Computed values

compound, symmetry, functional, result
CuHfKS₂Se, "Cmcm, no. 63", r²SCAN, electron effective mass along a 0.27 m_0; electron effective mass along the c axis 3.9 m_0; electron effective mass along b 15 m_0
Co₁₄FeGa, "Cmmm, no. 65", r²SCAN, 4p orbital population per Ga atom (occupied states) 2.9; occupied Ga 4p band center relative to the Fermi level -4.51 eV
LiTiCoH6, F-43m, r²SCAN, "3d orbital population per Ti atom (occupied states) 2.8; titanium 3d band centre (filled states only, valence band top at zero) -2.53 eV; 3d orbital population per Co atom (occupied states) 8.0; cobalt 3d band centre (filled states only, valence band top at zero) -3.31 eV; 1s orbital population per H atom (occupied states) 1.3; hydrogen 1s band centre (filled states only, valence band top at zero) -5.84 eV"
Sr3Ga2N4, Pnna, HSE, computed lowest direct bandgap 2.76 eV; bandgap calculated with spin–orbit coupling (SOC) 2.76 eV
Co₂FeTi, "Fm3̄m, no. 225", r²SCAN, mean atomic volume 12.3 Å^3/atom
Ba5PdSe4, I4/mmm, r²SCAN+rVV10, average Bader volume per Ba atom 28.6 Å3; average Bader volume per Pd atom 41.3 Å3; average Bader volume per Se atom 42.9 Å3
Na₃Pu₂ScTe₆, "C2/m, no. 12", HSE, computed E_g 1.67 eV
La₆SeSi₂Te₃, "C2/m, no. 12", r²SCAN+rVV10, mean atomic volume 31.8 Å^3/atom
Al₂Au₃Ti₄, "C2/m, no. 12", r²SCAN, "plasma frequency 2.62 eV; v_F,rms 2.86 ×10⁵ m/s; figure of merit ρ_0λ 21.8 ×10⁻¹⁶ Ω m²; ħω_p,min 2.07 eV; max. plasma freq. 2.92 eV; ρλ product along the best axis 17.1 ×10⁻¹⁶ Ω m²"
Gd₂Tl, "P6₃/mmc, no. 194", r²SCAN, imaginary dielectric function ε_2 (interband only) at 3 eV 11; imaginary dielectric function ε_2 (interband only) at 5 eV 7.5
Ag₃F₇Zn₂, "I4/mmm, no. 139", r²SCAN, computed lowest direct bandgap 2.10 eV
Cl₆Cs₂Cu₂Tl, "C2/m, no. 12", r²SCAN+rVV10, mean atomic volume 31.4 Å^3/atom